DFT results

O_i in amorphous InGaZnO4 (at a site where it rests at charge 0 as a peroxide ion, with O bonded to Zn at 2.05 Å, Ga at 2.07 Å, and O bonded to Ga at 1.95 Å, Zn at 2.10 Å, In at 2.28 Å) was studied in r²SCAN (remark: a learned potential made the glass; not checked against measurements, and a related check on crystals missed; a single hole may be bound too weakly; one site in one model), where its effective correlation energy U_eff equals 0.22 eV.
Within TASK, a V_O defect in the vicinity of the polar-face 4H-SiC/nitrided SiO2 interface (depth 1.5 Å in a-SiO2 from interface 2, C-face 4H-SiC(000-1)/nitrided SiO2, site bound to 2 Si) (remark: one site in one model; the same calculation in HSE06 missed its lab check) is found to have an effective electron correlation energy, U_eff, of the defect in charge state +1 of -0.09 eV.